Relaxed structures from a DFT study of interstitial H near the interface of amorphous HfO2 on monolayer WS2

They can include metastable forms and reference structures, such as a clean host or a free molecule. Learned potentials proposed many of the starting structures, and made any amorphous part.

A periodic cell (H9Hf46O96S32W16, charge -1), relaxed in HSE06+D3(BJ):
199
Lattice="12.6808 0 0 0 10.9819 0 0 0 19.6542" pbc="T T T"
S 1.292 1.249 1.535
S 4.446 1.251 1.532
S 7.623 1.251 1.511
S 10.817 1.253 1.542
S 6.031 3.998 1.516
S 9.231 3.992 1.515
S 12.406 3.993 1.526
S 1.306 6.742 1.52
S 4.436 6.75 1.549
S 7.623 6.745 1.509
S 10.818 6.738 1.502
S 2.874 9.489 1.52
S 6.033 9.49 1.54
S 9.224 9.503 1.534
S 12.41 9.493 1.498
S 2.867 3.995 1.553
W 10.827 8.571 3.05
W 2.87 0.333 3.09
W 6.04 0.34 3.077
W 9.209 0.348 3.071
W 12.396 0.322 3.086
W 1.292 3.075 3.1
W 4.461 3.081 3.086
W 7.629 3.087 3.054
W 10.813 3.095 3.079
W 2.871 5.826 3.1
W 6.046 5.829 3.068
W 9.216 5.832 3.051
W 12.402 5.83 3.069
W 1.294 8.567 3.064
W 4.455 8.578 3.091
W 7.623 8.568 3.067
S 1.281 1.236 4.638
S 4.46 1.25 4.636
S 7.622 1.266 4.618
S 10.791 1.256 4.622
S 2.886 3.995 4.649
S 6.057 4.002 4.616
S 9.21 4.01 4.609
S 12.39 4.016 4.63
S 1.29 6.747 4.637
S 4.472 6.742 4.633
S 7.637 6.742 4.61
S 10.797 6.742 4.596
S 2.867 9.48 4.635
S 6.051 9.49 4.635
S 9.225 9.469 4.583
S 12.398 9.467 4.611
H 9.027 10.127 6.675
H 11.257 7.469 6.969
H 9.002 3.437 7.146
O 2.467 2.064 7.239
O 11.898 10.684 7.279
O 9.148 10.803 7.345
O 12.05 2.599 7.354
O 12.124 7.549 7.375
Hf 10.722 1.214 7.542
H 6.284 5.476 7.46
O 1.583 4.796 7.627
O 6.709 6.34 7.569
O 3.618 6.663 7.646
O 5.315 3.93 7.808
O 4.292 9.836 7.832
O 8.928 2.85 7.912
O 1.895 9.812 7.98
Hf 3.079 0.555 8.335
O 5.155 1.137 8.267
Hf 3.583 4.776 8.297
Hf 1.035 2.89 8.358
O 10.996 5.032 8.353
Hf 12.645 9.316 8.434
O 7.544 9.024 8.486
Hf 0.089 5.857 8.576
Hf 3.241 8.262 8.649
Hf 6.577 2.638 8.668
Hf 5.96 10.259 8.857
O 1.281 7.551 9.068
O 7.484 0.719 9.245
O 1.053 1.155 9.324
Hf 7.19 7.097 9.273
O 10.453 0.755 9.439
O 9.092 6.465 9.445
O 10.692 8.886 9.418
Hf 9.085 10.098 9.407
O 2.956 3.261 9.6
O 7.472 4.426 9.573
Hf 9.599 4.438 9.625
O 5.283 8.126 9.579
O 0.567 4.301 9.911
O 3.694 5.597 10.175
O 3.169 0.209 10.337
O 12.178 6.587 10.448
O 0.451 9.732 10.384
O 5.944 2.584 10.531
O 11.104 3.235 10.598
O 3.047 8.32 10.771
O 5.792 10.607 10.787
Hf 10.207 7.392 10.947
O 8.439 8.585 10.851
O 8.552 2.685 11.019
O 6.483 6.263 11.086
Hf 1.179 0.559 11.221
Hf 0.881 7.956 11.202
Hf 10.303 1.606 11.328
Hf 4.607 7.017 11.316
O 8.864 10.974 11.309
Hf 7.092 1.114 11.438
O 10.256 5.383 11.388
Hf 2.925 4.058 11.472
Hf 6.836 4.205 11.569
Hf 12.194 4.719 11.65
Hf 4.042 10.243 11.89
O 1.5 5.504 11.975
O 1.795 2.353 12.11
O 11.639 8.289 12.134
O 12.045 0.812 12.201
O 4.877 4.305 12.287
O 5.234 8.647 12.482
O 2.093 10.3 12.524
Hf 8.278 9.356 12.764
O 4.592 0.71 13.024
O 6.876 2.499 13.042
O 8.199 4.737 13.033
O 9.285 7.456 12.982
O 1.511 7.949 13.058
O 3.764 6.607 13.154
O 7.159 10.938 13.192
O 9.83 1.763 13.303
O 12.328 3.658 13.38
O 9.979 9.897 13.502
O 2.786 4.091 13.69
O 12.21 6.234 13.709
Hf 1.792 6.161 14.045
Hf 11.055 8.013 14.065
Hf 11.207 0.425 14.151
Hf 1.333 2.663 14.163
O 6.037 6.011 14.187
Hf 8.569 3.093 14.287
Hf 5.053 7.812 14.336
Hf 8.068 6.349 14.392
O 7.204 8.375 14.368
Hf 1.621 9.48 14.439
Hf 5.926 0.975 14.454
Hf 4.645 4.535 14.451
O 12.251 9.64 14.568
O 1.701 0.594 14.691
O 3.606 9.184 14.823
O 4.796 2.569 15.14
O 10.014 6.266 15.13
Hf 11.585 4.881 15.231
O 12.45 1.839 15.348
O 0.956 4.625 15.352
O 1.411 7.596 15.43
O 7.54 1.885 15.539
O 10.209 3.368 15.464
O 7.834 4.6 15.512
O 3.468 5.886 15.483
O 5.751 10.4 15.675
O 10.189 0.628 15.8
O 9.838 8.796 15.859
O 2.276 2.652 16.119
O 5.326 7.906 16.334
O 11.96 6.611 16.521
O 7.858 6.983 16.453
O 5.3 4.563 16.607
Hf 7.131 8.976 16.581
Hf 1.304 0.773 16.735
O 1.681 9.733 16.65
Hf 3.943 9.565 16.848
Hf 11.247 2.152 17.044
Hf 4.246 2.511 17.11
Hf 10.122 7.206 17.114
O 11.854 4.136 17.19
O 8.089 10.641 17.17
O 3.363 0.597 17.314
Hf 1.248 4.041 17.317
Hf 7.201 5.146 17.326
Hf 10.237 10.261 17.339
O 12.069 0.197 17.391
Hf 0.809 7.829 17.397
Hf 7.762 1.654 17.51
Hf 3.803 6.034 17.461
O 3.188 7.949 17.752
O 5.822 1.649 17.939
O 1.668 5.973 17.852
O 11.446 8.588 17.914
O 0.571 2.263 18.029
O 3.266 4.029 18.075
O 5.697 9.53 18.139
O 9.755 1.375 18.194
O 7.824 3.529 18.165
O 8.816 8.575 18.22
O 9.155 5.742 18.251
O 5.683 6.168 18.517
H 5.88 10.412 18.484
H 9.527 4.957 18.657
H 5.838 6.985 18.996
H 1.067 8.431 19.21
H 8.68 8.516 19.166

A periodic cell (H9Hf46O96S32W16, net moment 1 μB), relaxed in HSE06+D3(BJ):
199
Lattice="12.6808 0 0 0 10.9819 0 0 0 19.6542" pbc="T T T"
H 0.603 10.188 0.356
S 12.451 9.661 1.349
S 7.583 1.343 1.516
S 1.266 1.369 1.513
S 4.417 1.353 1.521
S 10.753 1.361 1.531
S 2.832 4.088 1.533
S 5.996 4.088 1.515
S 9.18 4.085 1.523
S 12.35 4.09 1.516
S 1.252 6.822 1.489
S 4.408 6.849 1.53
S 7.582 6.839 1.518
S 10.753 6.843 1.515
S 2.869 9.603 1.498
S 6.004 9.59 1.537
S 9.18 9.585 1.554
W 12.363 0.431 3.036
W 1.262 8.676 3.005
W 2.833 0.439 3.071
W 5.997 0.434 3.078
W 9.168 0.437 3.073
W 1.25 3.179 3.082
W 4.419 3.177 3.076
W 7.584 3.177 3.061
W 10.767 3.188 3.078
W 2.831 5.925 3.065
W 5.999 5.921 3.065
W 9.165 5.916 3.065
W 12.347 5.93 3.053
W 10.738 8.637 3.11
W 4.419 8.675 3.076
W 7.57 8.662 3.078
S 1.233 1.333 4.615
S 4.412 1.348 4.63
S 10.762 1.34 4.61
S 7.58 1.355 4.623
S 2.839 4.101 4.628
S 6.005 4.096 4.616
S 9.165 4.092 4.62
S 12.351 4.115 4.62
S 4.415 6.838 4.618
S 7.58 6.83 4.618
S 10.747 6.807 4.621
S 1.25 6.858 4.592
S 2.812 9.576 4.605
S 5.994 9.585 4.638
S 9.155 9.566 4.608
S 12.367 9.569 4.555
H 9.007 10.13 6.687
H 11.271 7.445 6.953
H 9.01 3.416 7.144
O 2.478 2.046 7.218
O 12.051 2.585 7.333
O 11.887 10.669 7.255
O 12.139 7.532 7.355
O 9.144 10.797 7.363
Hf 10.719 1.204 7.547
H 6.294 5.445 7.46
O 1.597 4.783 7.619
O 6.721 6.308 7.571
O 3.632 6.638 7.656
O 5.327 3.904 7.81
O 4.303 9.817 7.826
O 8.944 2.83 7.911
O 1.902 9.799 7.962
Hf 3.09 0.542 8.319
O 5.169 1.113 8.262
Hf 1.038 2.875 8.33
Hf 3.595 4.749 8.298
O 11.005 5.024 8.34
Hf 12.648 9.304 8.401
O 7.559 8.998 8.493
Hf 0.102 5.841 8.569
Hf 3.246 8.248 8.635
Hf 6.587 2.612 8.67
Hf 5.973 10.235 8.851
O 1.285 7.542 9.062
O 7.494 0.693 9.26
O 1.054 1.14 9.301
Hf 7.203 7.069 9.27
O 10.465 0.73 9.445
O 9.103 6.442 9.442
O 10.703 8.852 9.411
Hf 9.101 10.068 9.412
O 2.964 3.224 9.59
O 7.49 4.393 9.576
Hf 9.615 4.419 9.609
O 5.296 8.102 9.577
O 0.557 4.272 9.883
O 3.721 5.548 10.186
O 3.169 0.192 10.325
O 0.441 9.728 10.355
O 5.956 2.554 10.537
O 12.206 6.56 10.458
O 11.107 3.205 10.59
O 3.059 8.3 10.755
O 5.79 10.581 10.784
Hf 10.223 7.36 10.943
O 8.455 8.548 10.862
O 8.556 2.653 11.04
O 6.493 6.231 11.087
Hf 1.178 0.541 11.19
Hf 0.881 7.969 11.179
Hf 10.309 1.579 11.329
Hf 4.621 6.994 11.298
O 8.881 10.936 11.321
Hf 7.107 1.077 11.436
O 10.269 5.354 11.379
Hf 2.978 3.992 11.469
Hf 6.862 4.17 11.571
Hf 12.209 4.681 11.635
Hf 4.046 10.21 11.865
O 1.531 5.403 11.974
O 1.815 2.309 12.105
O 11.647 8.276 12.131
O 12.053 0.782 12.202
O 4.912 4.246 12.309
O 5.225 8.612 12.497
O 2.08 10.247 12.486
Hf 8.285 9.311 12.773
O 9.298 7.411 13.003
O 1.539 7.886 13.028
O 4.564 0.65 13.052
O 6.882 2.443 13.058
O 8.21 4.696 13.054
O 3.786 6.547 13.144
O 7.146 10.882 13.184
O 9.828 1.711 13.311
O 12.33 3.596 13.373
O 9.974 9.845 13.538
O 2.815 4.032 13.695
O 12.216 6.168 13.664
Hf 1.813 6.079 13.986
Hf 11.206 0.378 14.139
Hf 1.351 2.611 14.146
Hf 11.08 7.96 14.063
O 6.053 5.974 14.211
Hf 8.565 3.039 14.295
Hf 5.046 7.757 14.339
Hf 5.926 0.916 14.45
Hf 8.087 6.307 14.416
O 7.208 8.332 14.402
Hf 1.632 9.457 14.381
Hf 4.67 4.489 14.456
O 12.281 9.605 14.537
O 1.735 0.55 14.671
O 3.584 9.11 14.842
O 10.034 6.202 15.15
O 4.823 2.524 15.152
Hf 11.598 4.799 15.181
O 0.972 4.569 15.325
O 12.473 1.77 15.356
O 1.381 7.546 15.371
O 7.555 1.809 15.548
O 10.219 3.292 15.463
O 7.852 4.558 15.53
O 3.468 5.848 15.48
O 5.733 10.32 15.67
O 10.225 0.553 15.821
O 10.006 8.722 15.893
O 2.297 2.602 16.112
O 5.264 7.823 16.371
O 12.025 6.533 16.451
O 7.882 6.97 16.5
O 5.321 4.533 16.608
Hf 7.083 8.924 16.589
O 1.677 9.683 16.645
Hf 1.317 0.734 16.715
Hf 3.916 9.52 16.851
Hf 11.258 2.101 17.043
Hf 4.266 2.467 17.109
Hf 10.223 7.131 17.134
O 11.867 4.085 17.163
Hf 0.873 7.727 17.247
O 8.111 10.529 17.173
O 3.367 0.545 17.308
Hf 1.262 3.992 17.294
Hf 7.236 5.094 17.345
O 12.105 0.143 17.439
Hf 10.297 10.197 17.357
Hf 7.777 1.57 17.515
Hf 3.838 5.996 17.454
O 3.09 7.924 17.81
O 5.832 1.578 17.93
O 1.678 5.925 17.855
O 0.591 2.223 18.016
O 11.682 8.469 17.952
O 7.843 3.451 18.15
O 3.285 4.005 18.052
O 5.669 9.477 18.145
O 9.771 1.294 18.193
O 9.204 5.671 18.235
O 9.06 8.541 18.29
O 5.699 6.099 18.532
H 5.848 10.356 18.501
H 9.574 4.888 18.648
H 5.864 6.863 19.088
H 8.978 8.447 19.24

A periodic cell (H8Hf46O96S32W16), relaxed in r2SCAN+rVV10:
198
Lattice="12.6808 0 0 0 10.9819 0 0 0 19.6542" pbc="T T T"
S 1.307 1.49 1.519
S 4.463 1.495 1.516
S 7.636 1.49 1.501
S 10.822 1.496 1.532
S 2.883 4.228 1.535
S 6.051 4.226 1.504
S 9.242 4.212 1.51
S 12.41 4.218 1.513
S 1.313 6.971 1.493
S 4.457 6.992 1.52
S 7.637 6.98 1.476
S 10.828 6.961 1.47
S 2.9 9.741 1.498
S 6.049 9.743 1.518
S 12.415 9.738 1.468
S 9.225 9.765 1.507
W 9.227 6.065 3.037
W 1.311 8.807 3.044
W 7.638 8.808 3.046
W 10.83 8.803 3.017
W 2.885 0.577 3.085
W 6.053 0.582 3.079
W 9.218 0.584 3.076
W 12.407 0.56 3.074
W 1.304 3.312 3.099
W 4.476 3.319 3.086
W 7.641 3.32 3.064
W 10.823 3.325 3.093
W 2.891 6.065 3.081
W 6.06 6.068 3.057
W 12.408 6.061 3.058
W 4.473 8.818 3.076
S 1.288 1.47 4.646
S 7.633 1.499 4.644
S 10.802 1.475 4.645
S 6.067 4.248 4.63
S 9.222 4.252 4.631
S 1.306 6.986 4.628
S 4.486 6.983 4.635
S 7.65 6.984 4.608
S 10.803 6.982 4.587
S 2.881 9.717 4.635
S 6.069 9.723 4.639
S 9.241 9.692 4.575
S 12.406 9.691 4.593
S 4.471 1.489 4.652
S 2.901 4.238 4.658
S 12.403 4.253 4.65
H 9.002 10.107 6.693
H 11.243 7.427 6.975
O 2.495 2.042 7.239
H 8.998 3.4 7.164
O 12.047 2.57 7.341
O 11.875 10.654 7.275
H 6.286 5.407 7.421
O 12.119 7.503 7.373
O 9.13 10.781 7.37
O 6.714 6.273 7.545
Hf 10.706 1.195 7.56
O 1.583 4.753 7.62
O 3.635 6.596 7.642
O 5.322 3.857 7.794
O 4.3 9.781 7.818
O 8.929 2.801 7.928
O 1.895 9.77 7.963
Hf 3.095 0.514 8.326
O 5.167 1.077 8.269
Hf 1.029 2.843 8.349
Hf 3.584 4.701 8.278
O 10.999 4.97 8.346
Hf 12.64 9.278 8.408
O 7.564 8.949 8.482
Hf 0.091 5.807 8.571
Hf 3.24 8.209 8.625
Hf 6.585 2.577 8.666
Hf 5.975 10.184 8.845
O 1.284 7.5 9.061
O 7.492 0.658 9.265
O 1.027 1.098 9.301
Hf 7.204 7.008 9.258
O 9.114 6.413 9.431
O 10.699 8.826 9.42
Hf 9.095 10.036 9.415
O 10.455 0.707 9.458
O 2.968 3.176 9.598
O 7.469 4.393 9.572
Hf 9.601 4.38 9.618
O 5.297 8.062 9.561
O 0.568 4.241 9.9
O 3.708 5.519 10.168
O 3.158 0.172 10.328
O 0.431 9.692 10.362
O 5.948 2.525 10.535
O 12.185 6.526 10.459
O 11.111 3.167 10.591
O 3.053 8.281 10.749
O 5.782 10.537 10.781
O 8.438 8.511 10.857
O 8.549 2.637 11.029
Hf 10.211 7.329 10.954
O 6.497 6.204 11.103
Hf 1.152 0.513 11.197
Hf 0.872 7.927 11.179
Hf 10.303 1.548 11.344
Hf 4.617 6.963 11.274
O 8.873 10.904 11.33
Hf 7.096 1.043 11.429
O 10.247 5.316 11.393
Hf 2.957 3.97 11.461
Hf 6.857 4.146 11.577
Hf 12.192 4.645 11.645
Hf 4.028 10.174 11.864
O 1.507 5.389 11.974
O 1.786 2.287 12.101
O 11.633 8.248 12.144
O 12.033 0.744 12.225
O 4.901 4.202 12.305
O 5.213 8.572 12.499
O 2.063 10.22 12.488
Hf 8.258 9.273 12.762
O 4.539 0.641 13.033
O 9.28 7.37 13.01
O 1.531 7.858 13.028
O 6.875 2.415 13.066
O 8.208 4.669 13.074
O 3.755 6.492 13.104
O 7.12 10.844 13.179
O 9.797 1.684 13.327
O 12.305 3.564 13.385
O 9.935 9.81 13.562
O 2.795 4 13.699
O 12.2 6.142 13.685
Hf 1.785 6.042 13.989
Hf 11.059 7.93 14.085
Hf 11.163 0.35 14.18
Hf 1.332 2.575 14.151
O 6.046 5.924 14.206
Hf 8.552 3.008 14.327
Hf 4.978 7.677 14.317
Hf 5.905 0.909 14.427
Hf 8.08 6.279 14.43
O 7.183 8.293 14.392
Hf 1.61 9.434 14.381
Hf 4.656 4.444 14.453
O 12.26 9.584 14.549
O 1.737 0.529 14.671
O 3.572 9.087 14.824
O 4.813 2.496 15.155
Hf 11.578 4.768 15.212
O 10.015 6.175 15.176
O 0.959 4.54 15.339
O 12.451 1.734 15.365
O 1.364 7.514 15.368
O 10.2 3.254 15.494
O 3.479 5.852 15.459
O 7.558 1.737 15.566
O 7.844 4.545 15.559
O 5.708 10.331 15.664
O 10.176 0.508 15.863
O 10.009 8.687 15.925
O 2.295 2.575 16.115
O 5.241 7.783 16.341
O 12.025 6.472 16.489
Hf 7.016 8.914 16.487
O 5.318 4.502 16.612
O 7.889 7.007 16.599
O 1.683 9.655 16.635
Hf 1.316 0.707 16.724
Hf 3.891 9.492 16.843
Hf 11.248 2.061 17.072
Hf 4.272 2.424 17.122
O 11.86 4.043 17.19
Hf 10.245 7.108 17.183
O 3.366 0.513 17.318
Hf 1.262 3.955 17.309
Hf 0.899 7.695 17.257
O 12.118 0.121 17.435
Hf 7.237 5.053 17.378
Hf 10.345 10.129 17.421
O 8.111 10.355 17.358
Hf 7.785 1.476 17.533
Hf 3.842 5.955 17.453
O 3.092 7.891 17.807
O 5.834 1.511 17.932
O 1.697 5.879 17.869
O 11.777 8.48 17.89
O 0.597 2.189 18.039
O 7.812 3.373 18.141
O 3.297 3.959 18.065
O 5.644 9.39 18.128
O 9.774 1.253 18.233
O 9.221 5.583 18.199
O 5.691 6.096 18.533
H 5.849 10.245 18.536
H 9.619 4.806 18.609
O 9.481 8.491 18.617
H 8.562 8.542 18.894
H 5.842 6.923 19.008

A periodic cell (H17Hf92O192S64W32, charge +1), relaxed in HSE06+D3(BJ):
397
Lattice="12.6809 10.9819 0 -12.6808 10.9819 0 0 0 19.6542" pbc="T T T"
S 1.227 1.371 1.542
S -3.522 4.109 1.546
S -0.353 4.11 1.543
S -1.947 6.845 1.54
S -5.122 6.868 1.534
S 1.23 6.85 1.532
S 4.378 6.866 1.542
S 7.56 6.859 1.514
S -9.86 9.619 1.533
S -0.359 9.614 1.531
S 2.813 9.616 1.531
S 5.968 9.618 1.546
S 9.152 9.627 1.533
S -5.123 12.349 1.544
S -8.295 12.352 1.546
S 1.221 12.35 1.548
S 4.38 12.355 1.541
S 7.556 12.356 1.526
S -6.709 15.089 1.53
S -3.521 15.083 1.542
S -0.354 15.083 1.54
S 5.969 15.097 1.535
S -1.938 17.83 1.507
S 1.232 17.837 1.523
S -0.344 20.6 1.505
S 2.802 4.107 1.556
S -6.709 9.614 1.562
S -3.55 9.633 1.578
S -1.947 12.355 1.572
S 10.744 12.363 1.555
S 2.801 15.089 1.557
S 4.379 17.856 1.558
W -1.928 19.667 3.046
W -0.353 0.445 3.087
W -1.938 3.21 3.104
W 1.222 3.194 3.107
W -6.706 5.947 3.086
W -3.541 5.946 3.084
W -0.354 5.943 3.088
W 2.81 5.943 3.093
W 5.978 5.948 3.072
W -8.292 8.698 3.103
W -5.134 8.687 3.1
W -1.941 8.683 3.075
W 1.231 8.683 3.074
W 4.391 8.694 3.088
W 7.555 8.687 3.067
W -9.878 11.44 3.099
W -6.711 11.442 3.103
W -3.547 11.449 3.113
W -0.356 11.43 3.1
W 2.803 11.437 3.098
W 5.972 11.442 3.088
W 9.14 11.447 3.081
W -8.287 14.181 3.095
W -5.122 14.186 3.082
W -1.94 14.193 3.107
W 1.222 14.175 3.109
W 4.392 14.181 3.096
W 7.558 14.184 3.078
W -3.535 16.93 3.064
W -0.354 16.926 3.073
W 2.806 16.926 3.093
W 1.229 19.671 3.065
S 1.21 1.356 4.646
S -3.541 4.12 4.64
S -5.123 6.857 4.639
S -1.955 6.855 4.624
S 1.233 6.862 4.639
S 4.404 6.861 4.633
S 7.565 6.865 4.616
S -9.886 9.602 4.641
S -3.531 9.581 4.616
S -0.348 9.582 4.615
S 2.805 9.597 4.638
S 5.984 9.604 4.638
S 9.157 9.581 4.582
S 10.725 12.344 4.636
S 4.392 12.35 4.647
S 7.554 12.358 4.636
S -6.699 15.111 4.63
S -3.54 15.116 4.636
S -0.355 15.12 4.647
S 5.981 15.101 4.634
S -1.953 17.846 4.601
S 1.225 17.847 4.629
S 4.394 17.841 4.642
S -0.352 20.564 4.603
S -0.355 4.13 4.65
S 2.819 4.117 4.651
S -6.708 9.609 4.661
S 1.216 12.339 4.652
S -8.294 12.356 4.652
S -5.136 12.369 4.654
S -1.953 12.352 4.653
S 2.817 15.1 4.652
H -3.66 10.082 6.721
H 9.011 10.144 6.684
H -1.421 18.423 6.948
H -1.422 7.443 6.971
H -3.686 14.363 7.142
H -3.692 3.432 7.163
O -10.199 13.012 7.22
O 2.479 13.049 7.247
O -0.633 2.593 7.331
O -0.806 10.663 7.276
O 11.877 10.683 7.267
O -0.552 7.531 7.369
O -3.545 10.756 7.396
O 9.139 10.812 7.362
O -0.652 13.549 7.36
H 6.282 16.418 7.449
O -0.555 18.511 7.356
H -6.374 16.406 7.475
O 1.601 4.782 7.624
O -5.946 6.286 7.562
O 6.723 6.292 7.582
Hf -1.987 12.171 7.57
Hf 10.712 12.203 7.557
O 1.579 15.754 7.633
O 3.633 6.637 7.675
O 3.621 17.59 7.673
O -8.38 9.798 7.834
O 4.297 9.829 7.837
O -7.35 14.865 7.823
O 5.319 14.881 7.828
O -3.747 13.775 7.908
O 8.927 13.828 7.931
O -10.786 9.792 7.957
O 1.894 9.806 7.975
Hf 1.04 2.87 8.325
Hf 3.6 4.744 8.301
O -1.68 5.024 8.348
Hf -9.588 11.512 8.322
Hf 3.085 11.533 8.338
O -7.505 12.065 8.272
O 5.166 12.106 8.281
Hf 1.013 13.852 8.35
Hf 3.578 15.702 8.314
O -1.687 16.004 8.33
Hf -0.04 9.301 8.416
Hf -0.044 20.287 8.392
O -5.113 8.953 8.538
O 7.555 9.012 8.48
Hf 0.1 5.836 8.575
Hf -9.449 8.235 8.623
Hf 3.237 8.257 8.638
Hf 0.091 16.821 8.572
Hf -6.096 13.565 8.673
Hf 6.586 13.601 8.688
Hf -6.704 10.194 8.862
Hf 5.971 10.246 8.852
O 1.277 7.543 9.069
O 1.272 18.521 9.061
O 1.035 1.137 9.299
Hf -5.473 7.008 9.281
Hf 7.204 7.089 9.264
O -5.186 11.635 9.294
O 7.492 11.686 9.269
O 1.056 12.117 9.322
Hf -3.575 10.032 9.449
Hf 9.097 10.079 9.411
O -3.587 17.413 9.441
O -1.988 19.833 9.406
O -3.561 6.447 9.468
O -1.965 8.835 9.45
O -2.228 11.691 9.47
O 10.454 11.721 9.455
O 2.963 3.205 9.584
Hf -3.065 4.425 9.62
O -7.387 8.071 9.57
O 5.302 8.108 9.576
O 2.944 14.194 9.626
O -5.174 15.326 9.58
Hf -3.061 15.392 9.604
O 7.48 15.412 9.597
O 0.548 4.261 9.874
O 0.527 15.25 9.884
O 3.74 5.519 10.195
O 3.724 16.503 10.208
O -9.537 11.172 10.331
O 3.178 11.172 10.343
O 0.418 20.709 10.348
O 0.442 9.733 10.372
O -0.471 6.546 10.478
O -6.722 13.507 10.546
O -0.477 17.54 10.468
O -1.578 3.201 10.596
O 5.958 13.546 10.557
O -1.585 14.173 10.605
O 3.046 19.283 10.739
O 3.064 8.292 10.751
O 8.446 8.55 10.846
O -6.914 10.544 10.792
O 5.805 10.578 10.792
O -4.209 8.524 10.918
Hf -2.466 18.338 10.929
Hf -2.445 7.347 10.998
O 8.545 13.651 11.05
O -6.197 6.226 11.124
O 6.5 6.209 11.07
O -4.134 13.595 11.073
Hf 0.871 7.97 11.183
Hf -11.531 11.52 11.183
Hf 1.189 11.515 11.206
Hf 0.875 18.959 11.173
Hf -8.067 6.997 11.276
Hf 4.63 6.989 11.28
O 8.87 10.94 11.326
Hf -2.373 12.545 11.349
Hf 10.295 12.568 11.341
O -2.414 5.339 11.403
O -3.788 10.905 11.366
Hf -5.578 12.021 11.438
O -2.417 16.331 11.371
Hf 3.002 3.956 11.464
Hf 7.102 12.065 11.454
Hf 2.989 14.959 11.501
Hf -0.463 4.671 11.635
Hf -5.803 15.125 11.565
Hf 6.866 15.155 11.599
Hf -0.481 15.652 11.643
Hf -8.668 10.202 11.866
Hf 4.072 10.208 11.878
O 1.555 5.356 11.966
O 1.517 16.345 11.989
O 1.804 2.292 12.104
O 1.819 13.274 12.137
O -1.043 19.256 12.134
O -0.651 0.78 12.217
O -1.027 8.273 12.173
O -0.626 11.743 12.233
O -7.749 15.189 12.314
O 4.919 15.185 12.352
O -7.527 8.59 12.531
O 5.252 8.598 12.487
O -10.641 10.226 12.48
O 2.105 10.239 12.496
Hf -4.374 9.294 12.813
Hf 8.265 9.302 12.759
O 1.559 7.863 13.012
O -8.153 11.643 13.036
O -3.395 18.383 12.978
O 1.53 18.848 13.028
O -4.479 4.719 13.102
O 3.81 6.527 13.131
O -3.364 7.396 13.075
O 4.595 11.637 13.057
O -5.806 13.392 13.082
O 6.899 13.43 13.087
O -4.453 15.629 13.06
O 3.752 17.471 13.104
O -5.562 10.842 13.188
O 7.155 10.883 13.206
O -2.84 12.668 13.332
O 9.806 12.711 13.327
O -0.354 3.582 13.381
O -0.352 14.569 13.396
O 9.953 9.84 13.533
O -0.466 6.138 13.609
O -2.706 9.801 13.647
O 2.838 3.993 13.696
O 2.801 14.999 13.735
O -0.475 17.145 13.668
Hf 1.872 6.042 13.951
Hf 1.782 17.042 13.988
Hf -1.631 18.947 14.043
Hf 1.343 2.591 14.137
Hf -1.536 7.926 14.146
O 6.074 5.941 14.198
O -6.639 5.968 14.24
Hf -1.46 11.322 14.154
Hf 11.17 11.366 14.15
Hf 1.341 13.575 14.166
Hf -7.749 7.686 14.333
Hf 5.083 7.733 14.33
Hf -4.115 13.972 14.313
Hf 8.562 14.047 14.333
Hf 4.701 4.445 14.444
O -5.509 8.33 14.425
O 7.223 8.313 14.386
Hf 1.692 9.436 14.369
Hf -6.784 11.903 14.419
Hf -4.587 17.255 14.396
Hf 1.583 20.426 14.378
Hf -4.602 6.325 14.456
O -0.335 9.588 14.538
Hf 5.945 11.913 14.471
Hf 4.662 15.455 14.473
O -0.448 20.579 14.567
O -10.987 11.514 14.672
O 1.745 11.514 14.696
O 3.666 9.153 14.828
O -9.153 9.097 14.856
Hf -1.059 4.819 15.142
O -2.647 17.203 15.132
O -2.667 6.192 15.223
O -7.874 13.481 15.173
O 4.811 13.501 15.179
Hf -1.091 15.796 15.191
O 0.992 4.578 15.312
O 1.57 7.513 15.326
O -0.228 1.781 15.361
O -0.226 12.695 15.376
O 0.96 15.545 15.358
O 1.325 18.516 15.378
O -2.452 3.325 15.468
O 3.534 5.798 15.473
O -2.452 14.281 15.468
O -4.812 15.504 15.532
O 3.475 16.892 15.452
O -4.83 4.608 15.594
O -5.15 12.744 15.583
O 7.542 12.839 15.594
O -7.026 10.36 15.671
O 5.789 10.368 15.733
O -2.541 11.583 15.794
O 10.193 11.561 15.831
O 9.865 8.755 15.911
O -2.472 8.738 16.042
O 2.274 2.575 16.11
O 2.261 13.557 16.142
O -0.605 6.749 16.234
O 5.358 7.847 16.331
O -7.492 7.81 16.373
O 7.903 6.921 16.482
Hf -5.765 8.945 16.52
O -0.703 17.505 16.484
O -4.775 7.098 16.627
Hf 7.182 8.915 16.586
O -11.072 9.677 16.647
O -7.32 15.477 16.631
O 5.29 15.54 16.624
O 1.741 9.645 16.663
Hf -11.432 11.711 16.717
Hf 1.309 11.669 16.728
Hf 4.023 9.536 16.838
Hf -8.866 9.511 16.866
Hf -1.452 2.158 17.044
Hf -1.439 13.099 17.021
O -0.805 4.194 17.145
Hf -8.447 13.38 17.121
Hf 4.247 13.444 17.133
Hf -2.517 18.125 17.124
Hf -2.373 7.092 17.19
Hf 1.126 7.674 17.207
O 8.106 10.588 17.25
O -0.835 15.056 17.182
Hf 1.273 3.976 17.275
O -9.384 11.507 17.337
O 3.374 11.516 17.312
Hf 1.234 14.947 17.321
Hf -5.419 16.047 17.348
Hf 0.814 18.705 17.253
Hf -5.478 5.145 17.393
Hf 3.921 5.904 17.448
Hf 10.253 10.228 17.368
Hf -2.511 10.323 17.359
O -4.642 10.398 17.36
O -0.624 11.004 17.429
O 12.055 11.162 17.442
Hf 3.79 16.98 17.456
Hf -4.969 12.526 17.55
Hf 7.744 12.6 17.565
O 1.782 5.878 17.827
O 3.209 7.875 17.76
O 1.635 16.894 17.843
O 3.015 18.9 17.822
O -1.09 19.482 17.92
O 0.536 2.257 18.006
O -6.896 12.504 17.978
O 5.802 12.595 17.98
O 0.529 13.151 18.004
O 3.304 3.942 18.057
O -7.126 9.47 18.146
O 3.251 14.987 18.057
O 5.751 9.382 18.163
O -2.949 12.291 18.174
O 9.752 12.381 18.199
O -4.869 14.385 18.168
O 7.768 14.492 18.213
O -3.467 16.626 18.238
O -3.487 5.688 18.261
O -0.63 7.882 18.343
O 8.935 8.519 18.265
O -7.049 6.135 18.55
O 5.751 6.112 18.529
H -6.94 10.346 18.506
O -2.982 8.603 18.589
H 5.962 10.202 18.619
H -3.156 4.906 18.709
H -3.062 15.88 18.684
H 5.897 6.953 18.971
H -6.917 6.902 19.112
H -3.812 8.559 19.061
H -0.784 8.347 19.17
H 8.771 8.437 19.205
